First-principles data

The Li–vacancy complex (Li_Zn–V_O) in InGaZnO4 (P2/m, no. 10) (Ga and Zn arranged in rows, +1 charge state, oxygen site surrounded by 1 Zn at 1.98 Å and 3 In at 2.15–2.17 Å) was studied in r²SCAN (remark: such values missed their lab check, which had only other elements), where its initial-state Ga 2p core-level binding energy shift relative to the pristine crystal for an atom 4.1 Å from the defect center equals 0.39 eV. Within r²SCAN, the N–vacancy complex (N_As–V_As) in zinc-blende GaAs (charge state +1) (remark: such values missed their lab check, which had only other elements; one k-point can split like atoms by about 0.3 eV) is found to have an initial-state Ga 2p core-level binding energy shift relative to the pristine crystal for an atom 4.0 Å from the defect center of 0.62 eV. Within r²SCAN, a Sb dopant on a Ga site in wurtzite GaN (P6_3mc, no. 186) (charge state +2) (remark: such values missed their lab check, which had only other elements) is found to have an initial-state Ga 2p core-level binding-energy shift relative to the perfect crystal, averaged over 3 atoms 3.2 Å from the defect center of 0.91 eV and an initial-state Ga 2p core-level binding-energy shift relative to the perfect crystal, averaged over 9 atoms 3.3 Å from the defect center of 0.91 eV. A Ti dopant on a Ga site in β-Ga2O3 (C2/m, no. 12) (+1 charge state, on the gallium site with 6 oxygen neighbors between 1.94 and 2.08 Å) was studied in r²SCAN (remark: such values missed their lab check, which had only other elements), where its initial-state Ga 2p core-level binding-energy shift relative to the perfect crystal, averaged over 2 atoms 3.1 Å from the defect center equals 0.51 eV, its initial-state Ga 2p core-level binding-energy shift relative to the perfect crystal, averaged over 2 atoms 3.2 Å from the defect center equals 0.37 eV, its initial-state Ga 2p core-level binding-energy shift relative to the perfect crystal (single atom 3.3 Å from the defect center, lower value of the 2 inequivalent sites at that distance) equals 0.34 eV, its gallium 2p initial-state chemical shift in binding energy, referenced to the perfect lattice and averaged over the 2 atoms in the higher-valued of 2 distinct sets lying 3.3 Å from the centre of the defect equals 0.53 eV and its initial-state Ga 2p core-level binding energy shift relative to the pristine crystal for an atom 3.4 Å from the defect center equals 0.46 eV. Within r²SCAN, the vacancy–H complex (V_As–H_i) in CuAu-I ordered In0.5Ga0.5As ((001) layers occupied alternately by In and Ga (in practice a mostly random solid solution), charge q = 0) (remark: such values missed their lab check, which had only other elements; one k-point can split like atoms by about 0.3 eV) is found to have an initial-state Ga 2p core-level binding energy shift relative to the pristine crystal for an atom 2.1 Å from the defect center of -0.80 eV, an initial-state In 3d core-level binding-energy shift relative to the perfect crystal, averaged over 2 atoms 2.4 Å from the defect center of 0.23 eV, an initial-state Ga 2p core-level binding energy shift relative to the pristine crystal for an atom 3.3 Å from the defect center of 0.53 eV, an initial-state Ga 2p core-level binding energy shift relative to the pristine crystal for an atom 4.5 Å from the defect center of 0.00 eV and an initial-state Ga 2p core-level binding energy shift relative to the pristine crystal for an atom 5.1 Å from the defect center of -0.16 eV.